DFT results

formula	symmetry	theory	min. optical phonon freq. at Γ (imag. as negative) [cm^-1]
Ni5Au	P4/mmm	PET-OMat-S (machine-learned potential)	74.79
YSi2	P6/mmm	HSE06	132.9